DFT results

HSE06-D3(BJ)//r²SCAN+rVV10 with a ωB97M-V cluster correction gives the etch step (*O)3SiF + HF(g) + HF(g) → (*O)2SiF2 + *OH + HF(g) (HF breaking the Si-O back bond, with a second HF as the proton's relay) on amorphous SiO2 with 1.4 free OH per nm² (at the Si that starts bonded to F at 1.58, O at 1.62, O at 1.64 and O at 1.66 Å, whose 1.66 Å bond breaks, 1.45 nm² cell) (remark: r2SCAN+rVV10 missed its lab check on barriers; one patch of a glass that a learned potential made; one site of one small amorphous model; the surface is metastable, as it has a lower form) a transition-state energy relative to the separated reactants of -0.07 eV and an E(TS) − E(adsorbed products) of 2.09 eV.